formula; symmetry; method; remark; result
ordered V3Ga0.5Al0.5; Pm-3; r2SCAN; -; "R(450 nm) 56 %; R(550 nm) 58 %; R(633 nm) 56 %; R(650 nm) 56 %"
RbLaNb6Cl18; R3; r2SCAN+rVV10; -; "4p-projected electron count per Rb site in the occupied bands 6.0; occupied Rb 4p band centre relative to the VBM -11.20 eV; 5d-projected electron count per La site in the occupied bands 1.5; 4f-projected electron count per La site in the occupied bands 0.2; occupied La 4f band centre relative to the VBM -3.31 eV; 4d-projected electron count per Nb site in the occupied bands 3.8"
NiCoP2O7; C2; r2SCAN+U shifted to the HSE06 gap; -; "refractive index at 10° from [001] at a wavelength of 589 nm 1.73; refractive index at 589 nm nearly normal to the bc plane 1.76; refractive index along the b axis at 589 nm 1.76"
Hf9Ni11; I4/m; r2SCAN; elastically unstable; second-order elastic constant C16 -26.2 GPa
Sr4P2Te; Fd-3m; r2SCAN + SOC; -; "valence-band spin splitting Δv 0.00 meV; valence-band linear Rashba/Dresselhaus spin-splitting coefficient 0.00 eV Å; spin-splitting energy ΔE (CB) 0.00 meV; SOC-induced spin-splitting parameter α (conduction band) 0.00 eV Å"
Na5Sm4Si4O16F; I-4; r2SCAN shifted to the HSE06 gap; 4f levels left out; "direct optical absorption onset E_onset at 1 μm⁻¹ 6.83 eV; computed offset of the absorption onset above the band gap 0.36 eV; direct optical absorption onset E_onset at 10 μm⁻¹ 7.51 eV; direct absorption coefficient at 589 nm 0.00 per μm; photovoltaic efficiency limit of a 0.5 μm film from direct optical transitions 0.0 %"
NaUS3; P21/m; r2SCAN+rVV10; -; "⟨V_Bader⟩(Na) 9.6 Å^3; ⟨V_Bader⟩(U) 18.8 Å^3; ⟨V_Bader⟩(S) 33.7 Å^3"
KPrCr2O8; P-3m1; HSE06; 4f levels left out; computed band gap Eg 4.1 eV
BaMg4Cu; Pmma; r2SCAN; -; "second-order elastic constant C44 24.7 GPa; second-order elastic constant C55 13.9 GPa; second-order elastic constant C66 31.8 GPa"
MoMnInC; P-3m1; r2SCAN; -; "real part of the dielectric constant at a wavelength of 633 nm 5.9; imaginary part of the dielectric function at 633 nm 23"
SnVSe2; P6_3/mmc; r2SCAN; -; "4p-projected electron count per Se site in the occupied bands 4.5; band center ε_4p − EF of occupied Se states -3.59 eV"
BaCuSnP; P4/nmm; r2SCAN+rVV10; -; "real part of the dielectric constant at a wavelength of 633 nm -1.3; imaginary part of the dielectric function at 633 nm 4.4"